We ran r2SCAN meta-GGA on strontium metavanadate (C2/m, No. 12) and found that its ρ_calc is 3.41 g/cc, its signed distance to the hull of all other phases (positive above) is 30 meV per atom and its crystal binding energy relative to isolated atoms is 5.92 eV atom⁻¹.